Rh₂ZnGe (rhodium zinc germanide) [#123], (110) surface plane, 6.4 Å thin film; DFT (LDA); density of electronic states g(E) within roughly 0.2 eV on either side of the Fermi level: 0.504 states/eV per atom
intermetallic Ti₅TaRu₆(001) surface [#71], 6.5 Å thin film; DFT-PBEsol (remark: doubtful); density of electronic states g(E) within roughly 0.2 eV on either side of the Fermi level: 0.743 states/eV per atom
intermetallic LaRh₂(10-10) surface [#194], 13.9 Å thin film; DFT-PBEsol; density of electronic states g(E) within roughly 0.2 eV on either side of the Fermi level: 0.901 states/eV per atom
Pt₂PdB (platinum palladium boride) [#63], (100) surface plane, 8.4 Å thin film; r²SCAN+SOC; density of electronic states g(E) within roughly 0.2 eV on either side of the Fermi level: 0.504 states/eV per atom
intermetallic Pd₃Au(100) surface [#139], 9.8 Å thin film; r²SCAN+SOC; density of electronic states g(E) within roughly 0.2 eV on either side of the Fermi level: 1.464 states/eV per atom
In₅P₂Sb₃(010) surface [#71], 8.7 Å thin film; BEEF-vdW; density of electronic states g(E) within roughly 0.2 eV on either side of the Fermi level: 0.635 states/eV per atom
Y5SiSe5 [C2/m], (100) surface, 18.2 Å film; DFT-PBEsol; density of electronic states g(E) within roughly 0.2 eV on either side of the Fermi level: 0.282 states/eV per atom
intermetallic Mg₂Pd(100) surface [#140], 6.3 Å thin film; DFT-HSE06; density of electronic states g(E) within roughly 0.2 eV on either side of the Fermi level: 0.358 states/eV per atom